Computed values

the reaction PF* → F* + P* on Si-terminated PtSi(011) (axes b < a < c) was studied in rev-vdW-DF2, where its F-P separation at the saddle point for the dissociating bond equals 1.82 Å, its transition-state imaginary-mode wavenumber with immobile slab atoms, sign dropped equals 143 cm⁻¹, its net adsorbate charge at the transition state from Bader analysis equals -0.56 e and its ΔE_ZPE‡ for the forward reaction equals -0.02 eV.
Within rev-vdW-DF2, the reaction PF* → F* + P* on Ir(111) is found to have a F-P separation at the saddle point for the dissociating bond of 2.13 Å, a transition-state imaginary-mode wavenumber with immobile slab atoms, sign dropped of 196 cm⁻¹, a net adsorbate charge at the transition state from Bader analysis of -0.14 e and a ΔE_ZPE‡ for the forward reaction of -0.04 eV.
the reaction PF* → F* + P* on Al/Co-terminated CoAl(110) was studied in rev-vdW-DF2 (remark: the saddle is mainly another motion than the bond's breaking), where its F-P separation at the saddle point for the dissociating bond equals 1.70 Å, its transition-state imaginary-mode wavenumber with immobile slab atoms, sign dropped equals 79 cm⁻¹, its net adsorbate charge at the transition state from Bader analysis equals -0.58 e and its ΔE_ZPE‡ for the forward reaction equals -0.02 eV.